AuGa (space group #194) by DFT (PBEsol) -> average DOS within approximately ±0.2 eV of the Fermi level 0.333 states/eV per atom, Fermi velocity averaged over the Fermi surface 10.65 10⁵ m/s
SrPtTeO6(11-20) surface (space group #149), 10.5 Å thick by r2SCAN+rVV10 -> electron affinity 5.1 eV